ωB97M-V/SMD//B3LYP-D4 with 12 explicit outer waters plus a DLPNO-CCSD(T) correction found without them predicts that the aqueous complexation equilibrium CrO3(OH)⁻ + H⁺ + Cl⁻ = CrO3Cl⁻ + H2O (remark: not checked against measurements, and ωB97M-V/SMD's mean absolute error on binding constants is 1.8 log units; a large T1 diagnostic) has a log K at 25 °C of 2.5. ωB97M-V/SMD//B3LYP-D4 with 12 explicit outer waters gives the aqueous equilibrium [B(OH)4]⁻ + C2H2O4 ⇌ [B(C2O4)(OH)2]⁻ + 2 H2O (ligand, in any protonation state: oxalate) (remark: not checked against measurements, and ωB97M-V/SMD's mean absolute error on binding constants is 1.8 log units) a log K at 25 °C of 8.1 and a ΔrG⦵(25 °C) of -46.5 kJ mol⁻¹. r2SCAN-D4/SMD//B3LYP-D4 with 12 explicit outer waters predicts that the aqueous complexation equilibrium VO2(OH)2⁻ + H⁺ + Cl⁻ = VO2Cl(OH)⁻ + H2O (remark: not checked against measurements, and ωB97M-V/SMD's mean absolute error on binding constants is 1.8 log units) has a log K at 25 °C of -1.1. ωB97M-V/SMD//B3LYP-D4 with no outer waters predicts that the aqueous equilibrium [MoOF3(H2O)2] + HF ⇌ [MoOF3(HF)(H2O)] + H2O (remark: not checked against measurements, and ωB97M-V/SMD's mean absolute error on binding constants is 8.1 log units) has a log K at 25 °C of -5.0 and a ΔrG⦵(25 °C) of 28.3 kJ mol⁻¹. LC-ωPBE-D3(BJ)/SMD//B3LYP-D4 with no outer waters predicts that the exchange reaction HF + [SiF2(OH)3]⁻ ⇌ H2O + [SiF3(OH)2]⁻ in aq. solution (remark: not checked against measurements, and ωB97M-V/SMD's mean absolute error on binding constants is 8.1 log units) has a log K at 25 °C of 7.8. ωB97M-V/C-PCM//B3LYP-D4 with no outer waters gives the aqueous equilibrium [TeO(OH)5]⁻ + C2H2O4 ⇌ [TeO(C2O4)(OH)3]⁻ + 2 H2O (ligand, in any protonation state: oxalate) (remark: not checked against measurements, and ωB97M-V/SMD's mean absolute error on binding constants is 8.1 log units) a log K at 25 °C of 7.2. ωB97M-V/SMD//B3LYP-D4 with no outer waters gives the reaction [Zr(OH)4(H2O)2] + C2H2O4 ⇌ [Zr(C2O4)(OH)2(H2O)3] + H2O in aqueous solution (ligand, in any protonation state: oxalate) (remark: not checked against measurements, and ωB97M-V/SMD's mean absolute error on binding constants is 8.1 log units) a log K at 25 °C of 15.1 and a ΔrG⦵(25 °C) of -86.4 kJ mol⁻¹. ωB97M-V/SMD//B3LYP-D4 with 12 explicit outer waters plus a DLPNO-CCSD(T) correction found without them gives the exchange reaction C2H2O4 + [SiO(OH)3]⁻ ⇌ H2O + [Si(C2O4)(OH)3]⁻ in aq. solution (ligand, in any protonation state: oxalate) (remark: not checked against measurements, and ωB97M-V/SMD's mean absolute error on binding constants is 1.8 log units) a log K at 25 °C of 5.2. LC-ωPBE-D3(BJ)/SMD//B3LYP-D4 with no outer waters and a literature proton hydration energy predicts that the aqueous-phase complexation reaction Hf(OH)4(H2O)2 + CH3O3S⁻ + H⁺ ⇌ Hf(CH3O3S)(OH)3(H2O)2 + H2O (ligand, in any protonation state: methanesulfonate) (remark: not checked against measurements, and ωB97M-V/SMD's mean absolute error on binding constants is 8.1 log units) has a log K at 25 °C of 8.1. DLPNO-CCSD(T)/CBS//B3LYP-D4 plus ωB97M-V/SMD solvation with no outer waters predicts that [TiO(OH)4]²⁻(aq) + C2H2O4(aq) ⇌ [TiO(C2O4)(OH)2]²⁻(aq) + 2 H2O (ligand, in any protonation state: oxalate) (remark: not checked against measurements, and ωB97M-V/SMD's mean absolute error on binding constants is 8.1 log units) has a log K at 25 °C of 28.1. ωB97M-V/C-PCM//B3LYP-D4 with no outer waters predicts that the aqueous equilibrium [Ge(OH)6]²⁻ + C2H5NO2 ⇌ [Ge(C2H4NO2)(OH)5]²⁻ + H2O (ligand, in any protonation state: glycinate) (remark: not checked against measurements, and ωB97M-V/SMD's mean absolute error on binding constants is 8.1 log units) has a log K at 25 °C of 9.1. DLPNO-CCSD(T)/CBS//B3LYP-D4 plus ωB97M-V/SMD solvation with no outer waters predicts that the reaction [Si(OH)4] + C2H2O4 ⇌ [Si(C2HO4)(OH)3(H2O)] in aqueous solution (ligand, in any protonation state: oxalate) (remark: not checked against measurements, and ωB97M-V/SMD's mean absolute error on binding constants is 8.1 log units) has a log K at 25 °C of -8.2.